Calculated properties

(MeCp)Ir(CHD)/CH3OH thermal ALD process for Ir on Ir(211), doses: 10 Pa for 2 s then 100 Pa for 10 s, with 5 s purges, chd: 1,3-cyclohexadiene by a mean-field microkinetic model on RPBE//rev-vdW-DF2 (worse than guessing on published processes) (remark: this model missed its lab check; every site acts as a step edge in the model; the precursor already loosens a ligand as it lands; the model has no sink for the precursor's carbon, so any that stays limits growth; no growth of Ir, with solid C favoured; that may be false, as this functional puts deposition too far uphill) => net growth per cycle (GPC) of Ir at 200 °C 0.00 atoms/nm²